First-principles data

With DD-PBE0 on HSE06 geometries, we obtain for a pair made of fluorine in an interstitial position and hydrogen in an interstitial position in alpha-quartz silica [#154] (charge -1, spin 1/2, about C1 symmetry, nucleus: O with 2 Si at 1.60 to 1.62 Å, 2.57 Å from the atom with the most spin, the higher in isotropic coupling's size of 2 such) (remark: this charge is never the stable one) a ¹⁷O isotropic hyperfine coupling constant of -6.45 MHz, a uniaxial hyperfine constant b of the oxygen-17 nucleus (A∥ = a + 2b) of -2.48 MHz, an oxygen-17 quadrupole coupling constant (QCC) of -5.34 MHz and a Voronoi spin population of the atom of 0.012 electrons. Calculations on interstitial Ti in monoclinic HfO2 [P21/c] (charge -1, spin 1/2, about C1 symmetry, nucleus: O with 4 Hf at 2.12 to 2.24 Å, 4.53 Å from the atom with the most spin) with PBEsol on HSE06 geometries yield a ¹⁷O isotropic hyperfine coupling constant of -3.85 MHz, a uniaxial hyperfine constant b of the oxygen-17 nucleus (A∥ = a + 2b) of -1.35 MHz and a Voronoi spin population of the atom of 0.011 electrons.